Simulation summary

PBE predicts that LuAl3O6 (space group R3) has a reciprocal of the direction-averaged inverse hole effective mass of 2.394 m_e, a G_Hill of 100.3 GPa, a Young's modulus E in the Hill approximation of 255.4 GPa, an elastic tensor component C11 of 366.6 GPa and an elastic tensor component C12 of 158.1 GPa.

PBE predicts that CuBiCl4 (space group R-3m) has an atomic volume of 25.1 Å³ per atom.

LDA (VWN) gives A15 vanadium-gallium a net spin moment of 0.00 μ_B/atom.

HSE06 gives Ba8Bi4OH2 (space group #139) a calculated E_gap of 1.02 eV.

PET-OMAD-S (machine-learned potential) predicts that MgCdGe2O6 (space group Pmn21) has a bulk modulus B0 of 199 GPa.

GFN1-xTB (tight binding) predicts that In4P3As (space group #160) ([1-100], [0001] shear strain component = +2.25%) has an E(ε) − E(0) of 0.812 meV/atom and a stress in shear of 0.434 GPa.

Experimentally, In (I4/mmm) has a C44 of 6.55 GPa (single crystal, 293 K). PBEsol gives body-centered tetragonal indium an elastic tensor component C44 of 11.97 GPa.

PBE predicts that NiAs2Se6 (space group #162) has a ρ of 5.718 g/cc, a nearest-neighbor distance averaged over all atoms of 2.512 angstrom, a lattice constant a of 6.737 angstrom, a cell length c of 5.041 angstrom and an average Se-site bond length (2 nearest neighbors) of 2.580 angstrom.

rev-vdW-DF2 predicts that BiRuO3 (space group #99) has an atomic volume of 12.8 Å³ per atom.

rev-vdW-DF2 gives ScGe2SbTe5 (space group #156) a reciprocal of the direction-averaged inverse hole effective mass of 0.111 m_e.

CHGNet 0.3.0+D3(BJ) (machine-learned potential) gives SnSi7C8 (space group Cm) (+1.5% shear strain between [001] and [010]) an E(ε) − E(0) of 0.335 meV/atom and a stress in shear of 0.715 GPa.

PET-MAD-S 1.6 (machine-learned potential) predicts that beta-gallium(III) selenide (space group #9) (-0.5% (100) biaxial strain) has an E(ε) − E(0) of 0.333 meV/atom and a direction-averaged in-plane stress σip (positive for tension) of -0.431 GPa.